Computed values

Within HSE06 on r²SCAN geometries, a Ga atom (bonded to 4 O at 1.81 to 1.90 Å) in amorphous In-Ga-O with In:Ga = 1:5 (defect-free, quenched sample 6) (remark: such values missed their lab check; a learned potential made the glass) is found to have a ⁷¹Ga quadrupole coupling C_Q (eQV_zz/h) of -20.7 MHz.